Crystal & Space group & Theory & Result \\
\hline
tetragonal Pd$_8$Zn & #139 & GFN1-xTB (tight binding) & lowest optical-branch frequency at the BZ center (negative for an imaginary mode) 50.23 cm^-1 \\
tetragonal KNaSe & #129 & MACE-MPA-0 (machine-learned potential) & lowest optical-branch frequency at the BZ center (negative for an imaginary mode) 75.28 cm^-1 \\
cubic Zr$_6$InGa & #200 & DFT-PBEsol & lowest optical-branch frequency at the BZ center (negative for an imaginary mode) 105.1 cm^-1; λ 0.594; average distance an electron travels between collisions at room temperature 2.818 nm \\
cubic Be$_5$Zn & #216 & DFT-HSE06 & lowest optical-branch frequency at the BZ center (negative for an imaginary mode) 244.8 cm^-1 \\